Calculated properties

Measurements on InCuS2 (chalcopyrite, I-42d) find an electron affinity of 4.04 eV. Calculations on the (100) surface plane of InCuS$_{2}$ (space group Pnma) (thickness t = 6.4 Å) with HSE03+SOC yield an electron affinity χ of 4.3 eV.